Calculated properties

interstitial O defect in the near-interface region of an Al2O3/4H-SiC(0001) stack, 5.2 Å into the amorphous Al2O3 from interface 2, the C face, (000-1), of 4H-SiC against Al2O3, bonded to 2 Al at charge 0, bonded to 3 Al at charge -2 by TASK (remark: one site in one model; one charge is only metastable; the defect moves or rebonds away from this site; its depth differs with its charge; the same calculation in HSE06 missed its lab check) => (0/-2) charge transition level above the VBM of 4H-SiC -0.48 eV